Calculated properties

According to r2SCAN, ordered Mg2.5Zn0.5Cu2 in P4/mmm has a Re(ε) at 633 nm of -28 and an imaginary part of the dielectric function at 633 nm of 18.
At the r2SCAN level, intermetallic Ti3RuPd4 in P4/mmm shows a Re(ε) at 633 nm of 15 and an imaginary part of the dielectric function at 633 nm of 25.
At the r2SCAN level, RhPt2Cu5 in I4/mmm shows a Re(ε) at 633 nm of -12 and an imaginary part of the dielectric function at 633 nm of 17.
According to r²SCAN+rVV10, intermetallic Sr2IrZn in R3m has a Re(ε) at 633 nm of -3.2 and an imaginary part of the dielectric function at 633 nm of 11.
At the r2SCAN level, Hf8N2O in C2/m shows a Re(ε) at 633 nm of 2.9 and an imaginary part of the dielectric function at 633 nm of 16.
According to r2SCAN, the magnesium rhodium germanide Mg2Rh5Ge in Pbam has a Re(ε) at 633 nm of -7.0 and an imaginary part of the dielectric function at 633 nm of 21.
At the r²SCAN+rVV10 level, Hg2Tl6Te3 in P-1 shows a Re(ε) at 633 nm of 11 and an imaginary part of the dielectric function at 633 nm of 28.
At the r2SCAN level, intermetallic Y2PdGa in P21/m shows a Re(ε) at 633 nm of -6.9 and an imaginary part of the dielectric function at 633 nm of 13.
At the r2SCAN level, CuS2 in R-3m shows a Re(ε) at 633 nm of -3.3 and an imaginary part of the dielectric function at 633 nm of 3.0.
At the r2SCAN level, intermetallic TiPdZnIn in F-43m shows a Re(ε) at 633 nm of 2.5 and an imaginary part of the dielectric function at 633 nm of 13.
At the r2SCAN level, CaAg12 in I4/mmm shows a Re(ε) at 633 nm of -17 and an imaginary part of the dielectric function at 633 nm of 3.8.
According to r2SCAN, CoAl6Ge2 in P-62m has a Re(ε) at 633 nm of 12 and an imaginary part of the dielectric function at 633 nm of 41.
At the r2SCAN level, HfZrFeCu in F-43m shows a Re(ε) at 633 nm of 0.32 and an imaginary part of the dielectric function at 633 nm of 16.
According to r2SCAN, intermetallic Zr6MoZn in I4/mmm has a Re(ε) at 633 nm of -5.5 and an imaginary part of the dielectric function at 633 nm of 23.
According to r2SCAN, intermetallic Sc2Mg2Fe in I4/mmm has a Re(ε) at 633 nm of -8.1 and an imaginary part of the dielectric function at 633 nm of 20.
According to r2SCAN, intermetallic IrCuGa in P-6m2 has a Re(ε) at 633 nm of -5.9 and an imaginary part of the dielectric function at 633 nm of 13.